- paramontroseite VO2 (Pnma): vdW-DF-C09 net magnetic moment μ 0.33 μB/atom
- LiOsP2O6 (R3m): DFT-r2SCAN (remark: doubtful) reciprocal of the direction-averaged inverse hole effective mass 7.839 m_e
- Ni₂TiHfSi₂ (R3m), under biaxial strain of -1.5% in the (0001) plane, other dimensions fixed: DFT-PBEsol electron effective mass m* 0.71 m_e
- Al₄In₂P₅Sb (P3m1): DFT-HSE06 calculated direct gap E_g,dir 1.344 eV
- C6Cl4O2 (P21/c): DFT (LDA) calculated direct gap E_g,dir 1.441 eV
- ZnPdNiLa₂ (Imm2): DFT-HSE06 calculated band-gap energy 0.00 eV
- CuYP₂Te₆ (P-31c), in the unit cell of YCuP₂Se₆: r2SCAN+D3(BJ) density of electronic states g(E) within roughly 0.4 eV on either side of the Fermi level 0.275 states/eV per atom
- Ag₂Pt₃Ti (Cmmm): EAM (force field) (remark: doubtful: it relaxed to a cell whose proportions differ from the given one's by over 8%) arithmetic mean of the Voigt and Reuss shear moduli 48.49 GPa, aggregate Young's modulus Y (VRH) 134.0 GPa, VRH Poisson's ratio 0.382, polycrystalline P-wave velocity 4.099 km s⁻¹, polycrystalline transverse sound velocity 1.794 km s⁻¹, Θ_D (elastic) 241.4 K